Q: What does r2SCAN meta-GGA give for orthorhombic Sr5Rh14B10 (strontium rhodium boride) (space group Fmmm)?
A: The electron occupation of the 4d subshell per rhodium atom is 8.3, the centroid of the occupied Rh 4d PDOS (EF = 0) is -3.16 eV, the electron occupation of the 2p subshell per boron atom is 2.4 and the centroid of the occupied B 2p PDOS (EF = 0) is -4.10 eV.

Task: estimate the r2SCAN meta-GGA result for orthorhombic intermetallic TiMn5Rh6 (space group Cmmm).
Answer: electron occupation of the 3d subshell per titanium atom 2.7, centroid of the occupied Ti 3d PDOS (EF = 0) -2.61 eV, electron occupation of the 3d subshell per manganese atom 5.5, centroid of the occupied Mn 3d PDOS (EF = 0) -2.57 eV, electron occupation of the 4d subshell per rhodium atom 8.4 and centroid of the occupied Rh 4d PDOS (EF = 0) -2.57 eV